Calculations on the (100) facet of tetragonal yttrium oxide chloride (thickness t = 9.8 Å) with PBE0@PBE yield a calculated smallest direct gap of 6.732 eV.
Calculations on the (11-20) facet of ordered Mg0.2Zn0.8S (No. 160) (thickness t = 3.9 Å) with HSEsol yield a calculated smallest direct gap of 4.154 eV.